First-principles data

NbInS$_{2}$, (11$\bar{2}$0) surface slab, around 8 Å in thickness | HSE06 | DOS near E$_{F}$ (about ±0.2 eV) 0.269 states/eV per atom
Ti$_{2}$TaGe$_{6}$ (C222, no. 21) | r²SCAN+SOC | DOS near E$_{F}$ (about ±0.2 eV) 0.314 states/eV per atom
Cu$_{2}$InSn (Pmmn, no. 59), (001) face, 14.2 Å slab | HSE06 | DOS near E$_{F}$ (about ±0.2 eV) 0.304 states/eV per atom
L12 VRh$_{3}$, (311) face, 5.7 Å slab | HSE12s | DOS near E$_{F}$ (about ±0.2 eV) 0.734 states/eV per atom
W2IrRh, (110) film, about 8 Å thick | HSEsol | DOS near E$_{F}$ (about ±0.2 eV) 0.731 states/eV per atom
FeIr$_{4}$Zn (P4/mmm, no. 123), (101) face, 10.5 Å slab | r²SCAN (remark: not the ground state) | DOS near E$_{F}$ (about ±0.2 eV) 0.894 states/eV per atom | near-E$_{F}$ spin polarization -3.45 % | largest atomic spin magnetic moment 3.310 Bohr magnetons
Pt$_{5}$Al (P$\bar{6}$2m, no. 189), (10$\bar{1}$0) face, 12.4 Å slab | HSE06 | DOS near E$_{F}$ (about ±0.2 eV) 0.594 states/eV per atom
RhPtCu4 (P4/mmm), (110) surface, 3.8 Å film | r²SCAN | DOS near E$_{F}$ (about ±0.2 eV) 1.034 states/eV per atom
Y$_{4}$PtZn$_{2}$Al (R$\bar{3}$m, no. 166), (11$\bar{2}$0) face, 9.9 Å slab | r²SCAN | DOS near E$_{F}$ (about ±0.2 eV) 0.698 states/eV per atom
Cr2C (R-3m), (11-20) surface, 5.5 Å film | GGA-PBEsol | DOS near E$_{F}$ (about ±0.2 eV) 1.182 states/eV per atom
CaLa$_{2}$Cu$_{3}$ (P4/mmm, no. 123), (110) face, 10.0 Å slab | HSE06 | DOS near E$_{F}$ (about ±0.2 eV) 0.614 states/eV per atom
NbCoAl (Pnma, no. 62), (010) face, 7.7 Å slab | GGA-PBEsol | DOS near E$_{F}$ (about ±0.2 eV) 0.745 states/eV per atom
Ba2AgSi, (11-20) film, about 9 Å thick (on the ordered crystal's own axes) | HSE03 (remark: doubtful: a missing or small moment may come from starting with too little spin, or none) | DOS near E$_{F}$ (about ±0.2 eV) 0.583 states/eV per atom
6R-CaSi$_{2}$ | HSE06 | DOS near E$_{F}$ (about ±0.2 eV) 0.121 states/eV per atom
Sc$_{5}$BiTe$_{4}$ (Immm, no. 71), (010) face, 8.8 Å slab | r²SCAN | DOS near E$_{F}$ (about ±0.2 eV) 0.622 states/eV per atom
Ba$_{2}$Ca$_{3}$Ag$_{2}$ (C2/m, no. 12), (110) face, 8.4 Å slab | GGA-PBEsol | DOS near E$_{F}$ (about ±0.2 eV) 0.985 states/eV per atom